Computed values

compound, space group, system, theory, remark, E_surf [J/m²]
Zn7Al, I4/mmm, "(100) surface, 9.7 Å film", r2SCAN, -, 1.05
Pd2 Sc1 Sn1, P6₃/mmc, "(101̄0) face, 3.9 Å film", r²SCAN+SOC, doubtful: it includes the strain energy of another functional's geometry, 1.63
C4 Hf5 N1, C2/m, "(110) face, 12.3 Å film", r2SCAN, -, 3.75
scandium digermanide (ScGe₂), Cmcm, "(001) face, 3.8 Å film", MACE-MPA-0 (machine-learned potential), -, 0.99
AgCuAl, P21/m, "(010) surface, 8.8 Å film", r2SCAN, -, 1.07
Ga1 O1 Sc3, P6₃/mmc, "(101̄0) face, 5.3 Å film", PBEsol, -, 1.37
C4 Si1 Ti1 W2, P3m1, "(112̄0) face, 8.0 Å film", LDA, doubtful: it includes the strain energy of another functional's geometry, 2.35
Au2 Ni1 Sn4, C2/m, "(001) face, 17.3 Å film", r²SCAN+rVV10, -, 1.18
Co1 Hf1 Si1, Pnma, "(010) face, 5.7 Å film", r²SCAN+rVV10, -, 2.85
Al1 B1 In1 P3, P3m1, "(112̄0) face, 9.3 Å film", PBEsol, -, 0.41
In1 Ru4 Sc5, P4/mmm, "(110) face, 4.5 Å film", LDA, doubtful: it includes the strain energy of another functional's geometry, 1.96
Al5 Co1 Ni4, C2/m, "(110) face, 7.6 Å film", PBEsol, -, 2.13
B2 Nb3, P4/mbm, "(101) face, 8.7 Å film", r2SCAN, -, 3.45
Rh3 Y2 Zr1, P3̄m1, "(101̄0) face, 4.1 Å film", PET-OMat-S (machine-learned potential), -, 1.31
Al1 Cr1 Fe1 W1, F4̄3m, "(110) face, 4.1 Å film", PBEsol, -, 2.62
Rh2Al3, P-3m1, "(0001) surface, 10.2 Å film", SevenNet-0 (machine-learned potential), -, 1.36